Calculated properties

Task: estimate the r2SCAN+D3(BJ) result for Sc₅SbTe₄ (Immm).
Answer: near-Fermi-level density of states (DOS, window half-width ≈ 0.2 eV) 0.649 states/eV per atom